Calculated properties

PBE gives an As_O center (6-fold site) in A-type Y2O3 (space group P-3m1) (biaxial ε_∥ = +1% on (0001), doping level 1/18) an energy of substitution of 6.5 eV.
PBEsol gives a Vac_C[0] center in Nb4BCP2 (space group P-3m1) (32-atom supercell) a density of states within about 0.4 eV of the Fermi energy of 0.340 states/eV per atom.
PBE+D3(BJ) predicts that the vanadium selenide VSe2 (space group P-3m1) (remark: not the ground state) has a V/N of 19 Å3/atom.
HSE06@PBE gives a (001) film of NaCl (about 14 Å thick, with Ag for the outermost Na) a calculated min. direct gap of 4.630 eV.
r2SCAN gives the La-Y-Al compound LaYAl6 (space group P-6m2) a density of states within about 0.4 eV of the Fermi energy of 0.293 states/eV per atom and a highest Gamma-point phonon wavenumber of the calculated cell of 337.3 cm^-1.
PET-OMat-S (machine-learned potential) gives the cadmium mercury zinc telluride CdHgZnTe3 (space group Imm2) a Hill shear modulus of 15.62 GPa, a Young's modulus (Voigt–Reuss–Hill average) of 40.96 GPa, a Voigt-Reuss-Hill Poisson ratio ν_VRH of 0.311, a v_L (polycrystal) of 3.037 km s⁻¹, a shear sound speed (polycrystalline) of 1.591 km s⁻¹ and a Debye temperature from elastic wave velocities of 163.3 K.
r2SCAN gives a (010) slab of titanium tin oxide TiSnO4 (space group Cmmm) (film 13.3 angstroms in thickness) an E_vac − E_CBM of 5.4 eV.
r²SCAN+rVV10 predicts that a Li_i[0] center in Ge2Si3C3Sn2 (space group P3m1) (30-atom supercell) has a density of states within about 0.4 eV of the Fermi energy of 0.126 states/eV per atom.
SevenNet-0 (machine-learned potential) gives a (11-20) slab of tantalum niobium nitride TaNbN2 (space group P-6m2) (film 8.8 angstroms in thickness) a surface formation energy of 2.0 J m⁻².
PBEsol gives a (010) slab of indium scandium nitride InScN2 (space group Pna21) (film 3.5 angstroms in thickness) an E_vac − E_CBM of 2.8 eV.
PW91 gives the tin germanide SnGe (space group P63mc) a formation enthalpy of 0.0 eV atom⁻¹.
r2SCAN gives the (11-20) surface of Si2GeSn (space group R3m) (8.3 Å film, hydrogen-capped) an E_vac − E_CBM of 3.3 eV.
PBE predicts that the (11-20) surface of CdSiN2 (space group R3m) (9.4 Å film) (remark: doubtful: it includes the strain energy of another functional's geometry) has a surface formation energy of 0.1 J m⁻².
LDA predicts that SnSi2Ge3 (space group Imm2) (remark: doubtful: it includes the strain energy of another functional's geometry) has a formation enthalpy of 0.1 eV atom⁻¹.
PW91 gives the GaInPAs(010) surface (space group Cm) (film 6.2 angstroms in thickness) an E_vac − E_CBM of 4.5 eV.
PBE+D3(BJ) predicts that a nanosheet of GeSSe (space group P3m1) (N = 2 layers) has a mean distance to the closest neighbouring atom of 2.478 Å, a thickness t measured between outermost atomic centres of 8.806 Å and a mean interlayer distance of 5.879 Å.
HSEsol gives a nanosheet of lead tin oxide PbSn3O4 (space group Amm2) (N = 2 layers) (remark: doubtful) an E_vac − E_VBM of 5.5 eV.
PBE predicts that a S_P center in hexagonal MoP (dopant: S, 5.56%) has a density of states within about 0.4 eV of the Fermi energy of 0.393 states/eV per atom.
HSE06@PBE predicts that a neutral Te vacancy (next to 3 Bi and 3 Sn) in a sheet of SnBiSbTe4 (28-atom cell) (remark: doubtful) has an E_vac − E_CBM of 4.3 eV.
PBEsol gives a sheet of HfSe3 an E_vac − E_CBM of 5.1 eV.
PBEsol predicts that a Vac_Si[0] center in alpha-cristobalite SiO2 (space group P41212) (24-atom supercell) has a total spin magnetic moment of the cell of 3.999 μB.
vdW-DF-cx gives the Ti4CN(100) surface (space group I-4m2) (film 8.3 angstroms in thickness) a density of states within about 0.2 eV of the Fermi energy of 0.542 states/eV per atom.
HSE06 gives the Pb2SSe(100) surface (space group P4/nmm) (film 4.3 angstroms in thickness) an E_vac − E_CBM of 3.0 eV.
PBEsol predicts that a (001) slab of sodium iridium oxide Na4IrO4 (space group I4/m) (film 9.4 angstroms in thickness) has a work function φ of 3.3 eV.